Calculated properties

rVV10 predicts that trigonal SSe7Sn3Zr (space group P3m1, no. 156) has a computed smallest direct gap of 0.669 eV.
MS1 gives trigonal CuIn2 (space group P-3m1, no. 164) a computed band gap of 0.00 eV.
r²SCAN gives monoclinic CaCl2SSr (space group P2/m, no. 10) (remark: doubtful: it includes the strain energy of another functional's geometry) a formation energy from the elements of -2.62 eV atom⁻¹.
HSE06+D3 gives orthorhombic C2H4S2 (space group Pna21, no. 33) (applied [010]–[100] shear of +2.25%) (remark: doubtful: the cell may not be fully relaxed) a computed smallest direct gap of 3.300 eV and an E_strain of 0.047 meV per atom.
r²SCAN gives monoclinic Se4TiZr (space group C2/m, no. 12) a ρ_calc of 4.983 g/cm³, a ⟨d_NN⟩ of 2.524 Å, a lattice parameter a of 12.21 Å, a unit cell dimension b of 5.227 Å, a c-axis lattice parameter of 10.47 Å and a β (conventional cell) of 114.8 deg.
r²SCAN gives Sc4CGa2 (space group I4/mmm) (on the lattice of Y4CGa2) a ⟨d_NN⟩ of 2.486 Å and an average Sc-site bond length (first coordination sphere) of 2.360 Å.
LAK predicts that NaFeO3 (space group R-3) has a net magnetic moment μ of 0.00 μB per atom.
r²SCAN predicts that tetragonal In2Nb3Ta3 (space group I4mm, no. 107) has a formation energy from the elements of -0.05 eV atom⁻¹.